{"formula": "MnHg2PN4", "sg": "Fmm2", "xc": "HSE06", "magnetic moment [μB/atom]": 0.00}
{"formula": "CuAl4MnSe8", "sg": "R3m", "xc": "HSE06", "magnetic moment [μB/atom]": 0.29}
{"formula": "Ti2AgAl3 intermetallic", "sg": "P63/mmc", "xc": "PBEsol", "magnetic moment [μB/atom]": 0.14}
{"formula": "TiAg intermetallic", "sg": "I41/amd", "xc": "PBEsol", "magnetic moment [μB/atom]": 0.68}